First-principles data

Li2VSiO5 (space group P4/nmm) by r2SCAN+U => averaged Li self-IFC 53 N/m, averaged V self-IFC 581 N/m, averaged Si self-IFC 723 N/m, averaged O self-IFC 297 N/m